Computed values

## InSBr (Pmmn)
HSE06+D3 results
remark: relaxed again to a c axis 16% shorter than its try's
ω_max(Γ) in HSE06 without LO-TO splitting: 340 cm-1
fraction of the total IR intensity in the strongest line (HSE06): 50 %
maximum IR mode intensity calculated with HSE06: 481 km/mol per formula unit
summed intensity of all IR-active modes per unit volume with the HSE06 hybrid functional: 12.84 km/mol per Å³
ν (strongest IR line, HSE06): 191 cm-1

## Al2Si7C7N2 (Cmc2_1)
DFT-r2SCAN results
theoretical density: 3.23 g/cm³
decomposition energy ΔE_d (compound minus competing phases): 18 meV/atom
cohesive energy E_c: 6.28 eV per atom

## Cu2ZrHf (Cm)
DFT-r2SCAN results
theoretical density: 9.65 g/cm³
decomposition energy ΔE_d (compound minus competing phases): 35 meV/atom
cohesive energy E_c: 5.10 eV per atom
N(E_F): 0.82 per eV per atom

## Zr5HfN8(11-23) (R-3m)
DFT-r2SCAN results
surface energy γ: 1.85 J m⁻²